## scandium carbodiimide (Sc₂(CN₂)₃) in #12
mBJ results
calculated minimum direct gap minus fundamental gap with the modified Becke–Johnson potential: 0.27 eV

## AgHgGaSe₃ in #20
mBJ results
calculated minimum direct gap minus fundamental gap with the modified Becke–Johnson potential: 0.03 eV

## brannerite-type CdV2O6 in C2/m
mBJ results
calculated minimum direct gap minus fundamental gap with the modified Becke–Johnson potential: 0.06 eV

## TlCa₂SbTe₄ in #65
mBJ results
calculated minimum direct gap minus fundamental gap with the modified Becke–Johnson potential: 0.02 eV

## β-arsenic telluride in #166
mBJ results
calculated minimum direct gap minus fundamental gap with the modified Becke–Johnson potential: 0.00 eV

## Tl₄SiS₄ in #9
mBJ results
calculated minimum direct gap minus fundamental gap with the modified Becke–Johnson potential: 0.17 eV

## CsPb₂S₂F in #8
mBJ results
calculated minimum direct gap minus fundamental gap with the modified Becke–Johnson potential: 0.00 eV

## Li₄Mn₂CuAs₃ in #194
mBJ results
calculated minimum direct gap minus fundamental gap with the modified Becke–Johnson potential: 0.58 eV

## Bi₂OS₂ in #129
mBJ results
calculated minimum direct gap minus fundamental gap with the modified Becke–Johnson potential: 0.00 eV

## Li₂VO₂N in #63
mBJ results
calculated minimum direct gap minus fundamental gap with the modified Becke–Johnson potential: 0.18 eV

## Rb₂AgAs in #63
mBJ results
calculated minimum direct gap minus fundamental gap with the modified Becke–Johnson potential: 0.00 eV

## Pb₃InS₃I in #156
mBJ results
calculated minimum direct gap minus fundamental gap with the modified Becke–Johnson potential: 0.13 eV

## Cs₆PtO₂ in #162
mBJ results
calculated minimum direct gap minus fundamental gap with the modified Becke–Johnson potential: 0.02 eV

## CsSbS₂ in #15
mBJ results
calculated minimum direct gap minus fundamental gap with the modified Becke–Johnson potential: 0.00 eV